DFT results

rVV10 predicts that B<sub>3</sub>N<sub>2</sub>P (Cmcm) (remark: doubtful: the cells may differ in a second way, such as a distortion that only some of them made, so their differences needn't come from the stated change) has an average electron effective mass of 0.57 m_e.

DFT-PBEsol predicts that Pb6S2TeSe3 (Cm) (remark: doubtful: the gap is so narrow that the bands may be inverted) has an average electron effective mass of 0.09 m_e.

HSEsol gives KNaRbSb (F-43m) an average electron effective mass of 0.10 m_e.

DFT-PBEsol gives Al<sub>2</sub>AsGaInSb<sub>3</sub> (Cm) an average electron effective mass of 0.12 m_e.

PBEsol+U+SOC gives H<sub>6</sub>LuRh (R-3m) an average electron effective mass of 0.49 m_e.

DFT (LDA) gives As<sub>2</sub>GeMg<sub>2</sub>P<sub>2</sub>Sn (C2) an average electron effective mass of 0.09 m_e.

DFT-PBEsol gives SrGa2O4 (Pnma) an average electron effective mass of 0.28 m_e.

AK13 gives Ba<sub>2</sub>O<sub>8</sub>SrV<sub>2</sub> (R-3m) an average electron effective mass of 3.13 m_e.